With DFT (r2SCAN), we obtain for Pt on an interstitial site at the Shockley partial with a 90° angle between Burgers vector and dislocation line in Si (Fd-3m) (Burgers vector 1/6⟨112⟩, line along ⟨110⟩, glide plane (111), core structure: glide set, with the double-period reconstruction, one defect per 15.4 Å of line) a nearest-neighbour distance of Pt in the bulk, charge state 0 of 2.40 Å, a Löwdin charge of Pt in the bulk, charge state 0 of 0.32 e and a ΔV_rel (bulk, q = 0) of 14.0 Å3.